DFT results

CHGNet 0.3.0 (machine-learned potential) predicts that orthorhombic intermetallic TaNb2Cr2Mo (#65) (+2.4% biaxial strain in the (010) plane, other dimensions held) has an E_strain of 24.39 meV per atom and an average in-plane stress (tensile positive) of 9.577 GPa. DFT-LDA gives monoclinic tin chloride SnCl2 (#12) (+2.4% biaxial strain in the (100) plane, other dimensions held) an E_strain of 6.830 meV per atom and an average in-plane stress (tensile positive) of 1.700 GPa.